According to DFT (PBEsol), ScLa (P-3m1) has a formation energy of 0.07 eV atom⁻¹. At the GAM level, Ba2LuO3Br (P4/nmm) (remark: doubtful: it includes the strain energy of another functional's geometry) shows a formation energy of -2.57 eV atom⁻¹. At the DFT (PBEsol) level, CsAlS2 (C2/c) shows a formation energy of -1.36 eV atom⁻¹. At the DFT (PBEsol) level, RbCsI2O6 (Pm) shows a formation energy of -1.07 eV atom⁻¹.